compound	symmetry	system	method	remark	result
orthorhombic CsYCdSe3	Cmcm, No. 63	V(Cd)	r2SCAN+rVV10 with HSE06 band edges	further charges may be stable	(2+/0) CTL above the VBM 0.27 eV; (2+/0) CTL below the CBM 2.87 eV; (-/2-) CTL above the VBM 1.19 eV; (-/2-) CTL below the CBM 1.95 eV
BaSi4O9	P-6c2	interstitial H	r2SCAN with HSE06 band edges	-	(+/-) CTL above the VBM 4.09 eV; (+/-) CTL below the CBM 2.10 eV
monoclinic ordered BeGeAs1.5P0.5	C2, No. 5	H(i)	HSE	-	(+/-) CTL above the VBM 0.99 eV; (+/-) CTL below the CBM 0.33 eV
monoclinic ordered Hf0.5Zr0.5O2	Pc, No. 7	(Si(Hf)–Al(Zr)) defect complex, an ordered alloy	HSE	some electrons of Al_Zr–Si_Hf(-2) may be the host's own; some electrons of Al_Zr–Si_Hf(-3) may be the host's own	(2-/3-) CTL above the VBM 5.26 eV; (2-/3-) CTL below the CBM 0.33 eV
monoclinic gallium oxide	-	(Ga(i)–C(O)) defect complex	r²SCAN	at or just beyond a band edge in HSE06	(+/-) CTL above the VBM 3.61 eV
orthorhombic indium gallium zinc oxide (ZnInGaO4)	Cmcm, No. 63	N(O), site 8g at 0.24 0.51 0.25	HSE	-	(0/-) CTL above the VBM 1.23 eV; (0/-) CTL below the CBM 1.51 eV
monoclinic Mg2ZnS3	Cc, No. 9	Al(Zn)	HSE	further charges may be stable	(+/-) CTL above the VBM 3.97 eV; (+/-) CTL below the CBM 0.13 eV
trigonal BaZr(PO4)2	P-3m1, No. 164	V(O), site 2d at 1/3 2/3 0.05	r2SCAN with HSE06 band edges	further charges may be stable; The perfect crystal gains by a distortion that a defect or a carrier set off in another calculation, so it is probably unstable at 0 K, and these numbers are for the undistorted form	(2+/+) CTL above the VBM 2.21 eV; (2+/+) CTL below the CBM 3.47 eV; (+/0) CTL above the VBM 2.79 eV; (+/0) CTL below the CBM 2.89 eV
monoclinic zirconia	-	(N(O)–La(Zr)) defect complex	r²SCAN	the host may rearrange around La_Zr–N_O(+5); La_Zr–N_O(+5) may not be converged; the host may rearrange around La_Zr–N_O(+4)	(5+/4+) CTL above the VBM -0.07 eV
two-layer pseudowollastonite (CaSiO3)	C2/c	C on O's site, site 8f at 0.11 0.31 0.75	HSE	further charges may be stable	(4+/2+) CTL above the VBM 0.79 eV; (4+/2+) CTL below the CBM 5.75 eV; (2+/+) CTL above the VBM 1.88 eV; (2+/+) CTL below the CBM 4.66 eV; (+/0) CTL above the VBM 3.03 eV; (+/0) CTL below the CBM 3.51 eV
monoclinic calcium metaphosphate (CaP2O6)	Cc, No. 9	F(O), site 4a at 0.16 0.22 0.65	HSE	-	(+/-) CTL above the VBM 4.50 eV; (+/-) CTL below the CBM 3.19 eV
monoclinic ordered CuAlSe0.5S1.5	C2, No. 5	H(i)	HSE	-	(+/-) CTL above the VBM 1.13 eV; (+/-) CTL below the CBM 1.72 eV